Simulation summary

r2SCAN+rVV10 run on CdGe6Te7 (R3m) (remark: with spin-orbit coupling) finished: ΔE vs. competing phases = 51 meV per atom
r2SCAN run on V3Mn3Si2 (R32) finished: ΔE vs. competing phases = 33 meV per atom, DOS at the Fermi level = 0.65 per eV per atom
r2SCAN+U run on HgNiMn2O6 (R-3) finished: ΔE vs. competing phases = 33 meV per atom
r2SCAN run on Tc4Os4CN (P3m1) (remark: with spin-orbit coupling) finished: ΔE vs. competing phases = 31 meV per atom